First-principles data

* a free-standing (011) film of 8 cation layers cut from polar orthorhombic (Pca21) Hf0.5Zr0.5O2, polar axis c, Hf and Zr in alternate planes, with 3 HCl taken up on each face per 37 Å² cell: one-shot HSE06 on r2SCAN+rVV10 orbitals and geometries (remark: not checked against measurements; includes the effect of the field from its faces' net charge; it may have no barrier to the lower form; rough, as the bare film leaves this phase; only metastable) reaction energy per HCl taken up by the bare film (negative if exothermic) -0.861 eV
* unsupported (001) nanosheet comprising 6 cationic layers of orthorhombic Pca21-HfO₂, polar c axis, 26 Å² surface cell with 4 H₂O adsorbed per face and 1 H⁺ moved from the P+ face to the P− face: HSE06 on r2SCAN+rVV10 geometries (remark: not checked against measurements; rough, as the bare film leaves this phase) H₂O uptake energy per cell with respect to the clean slab (negative values favor uptake) -6.901 eV
* unsupported (011) nanosheet comprising 8 cationic layers of orthorhombic Pca21-ZrO₂, polarized along c, with NH₂⁻ and H⁺ bound to the positive and negative surfaces respectively, each at a coverage of 1 per 38 Å²: HSE06 on r2SCAN+rVV10 geometries (remark: not checked against measurements; rough, as the bare film leaves this phase) E_ads per charge pair put on the faces of the bare film by taking up NH₃ (negative if favourable) 0.125 eV